Simulation summary

Within BEEF-vdW, MnS6F2 [C2/m] (spins alternating (110) planes) (remark: doubtful: it includes the strain energy of another functional's geometry) is found to have an energy relative to the ferromagnetic start of 12.92 meV per Mn atom.
Within HISS, RuCo2Ir2ZnGa2 [P4mm, #99] is found to have a theoretical band gap of 0.00 eV.
Y2Cr2C3 [C2/m, #12] was studied in LDA, where its theoretical band gap equals 0.00 eV.
CaNiSi3 [Cmmm, #65] was studied in TM, where its energy of formation equals -0.53 eV per atom.